At the PET-OMAD-S (machine-learned potential) level, Pt8In2Sb in P4/mmm shows a shear modulus (Hill average) of 57.11 GPa, a Young's modulus (Hill average) of 156.1 GPa, an elastic constant C11 of 247.9 GPa, an elastic constant C12 of 164.1 GPa, an elastic constant C13 of 171.1 GPa and an elastic constant C33 of 241.7 GPa. According to optB86b-vdW, a 2D slab of SrSnSe2Te has a density of states within about 0.2 eV of the Fermi level of 1.040 states/eV per atom. According to mBJ, Zn3SeTe2 in I-4m2 (under uniaxial strain of -1.2% in the [001] direction) has a mean electron mass of 0.18 m_e. According to r²SCAN+D3(BJ), Hf3ZrS5Se3 in Cm ((100) in-plane biaxial strain of +0.5%) has a longest distance from Zr to its first shell of neighbours of 2.689 Å and a strain normal to the (100) plane of -0.203 %. According to DFT-PBEsol, Co2PBr in P-6m2 ((0001) in-plane biaxial strain of -0.5%) has a lowest optical phonon at the zone centre (negative if imaginary) of 56.18 cm⁻¹. At the DFT-PBE level, Mg5Hg3S4Se4 in R3m (on the lattice of Cd5Hg3S4Se4) (remark: doubtful: the gap is so narrow that the bands may be crossed or inverted) shows a theoretical smallest direct gap of 0.029 eV. At the MACE-MPA-0 (machine-learned potential) level, Ba2ZrSnO6 in P4/mmm ((001) in-plane biaxial strain of +1.2%) shows a volume of 15.3 Å³/atom. According to DFT-PBE, In5PSb4 in R3m (-1.5% uniaxial strain along [0001]) (remark: doubtful) has a density of states within about 0.2 eV of the Fermi level of 0.048 states/eV per atom. At the PET-OMat-S (machine-learned potential) level, CdZnTe2 in P3m1 ((0001) in-plane biaxial strain of -1.6%) shows a volume of 32.1 Å³/atom. At the DFT-PBE level, Ge2HfTiO6 in Fm-3m shows a mean electron mass of 0.28 m_e. According to DFT-PBEsol, Na2Sb2TeSe3 in Pm (biaxially strained by -3% in the (001) plane, cell otherwise fixed) has a lowest optical phonon at the zone centre (negative if imaginary) of 41.69 cm⁻¹. According to DFT-r2SCAN, wurtzite GeC in P63mc has a volume of 11.9 Å³/atom.